formula  case  functional  remark  core-level Mo 3d5/2 binding energy (from the Fermi level, calibrated to one measured line) [eV]  core-level Mo 3d5/2 binding-energy shift (relative to the substrate's own line) [eV]  initial-state part of the Mo 3d5/2 shift (relative to the substrate's own line) [eV]  final-state (screening) part of the Mo 3d5/2 shift (relative to the substrate's own line) [eV]
Mo(110)-(2×1) with 0.5 ML of O in threefold hollow sites  surface Mo atom (bonded to O and 10 Mo, and to C of the adsorbate; 1.1 Å below the adsorbate-free surface's top heavy atom; one of 2 alike) beside the adsorbed product of the step InMe3 → InMe2* + Me*, adsorbate coverage of 0.89 per nm²  r2SCAN ΔSCF on r2SCAN+rVV10 geometries  its lab check passed, but had no case like this; the product may have lower forms  228.10  0.21  0.35  -0.14